{"formula": "Ce3Si2S8Br", "sg": "C2/c, #15", "xc": "r2SCAN meta-GGA", "valence-band separation Ev1 − Ev2 within the VBM spin channel [eV]": 0.00, "absolute VBM↑–VBM↓ separation [eV]": 0.03}
{"formula": "KTl2USe4", "sg": "P2/m, #10", "xc": "r2SCAN+rVV10", "valence-band separation Ev1 − Ev2 within the VBM spin channel [eV]": 0.07}
{"formula": "EuSnF7", "sg": "P21/c, #14", "xc": "r2SCAN meta-GGA", "valence-band separation Ev1 − Ev2 within the VBM spin channel [eV]": 0.00, "absolute VBM↑–VBM↓ separation [eV]": 1.20}
{"formula": "MgMo2O4", "sg": "Cm, #8", "xc": "r2SCAN+U", "valence-band separation Ev1 − Ev2 within the VBM spin channel [eV]": 0.19}
{"formula": "Ti3NbO8", "sg": "C2/m", "xc": "r2SCAN+U", "valence-band separation Ev1 − Ev2 within the VBM spin channel [eV]": 0.09}
{"formula": "K4AgBr6", "sg": "P4/mnc", "xc": "r2SCAN+rVV10", "valence-band separation Ev1 − Ev2 within the VBM spin channel [eV]": 0.00}
{"formula": "CaMg6MnO8", "sg": "P4/mmm", "xc": "r2SCAN+U", "valence-band separation Ev1 − Ev2 within the VBM spin channel [eV]": 0.17}
{"formula": "NiSc2TiO6", "sg": "R3", "xc": "r2SCAN+U", "valence-band separation Ev1 − Ev2 within the VBM spin channel [eV]": 0.00}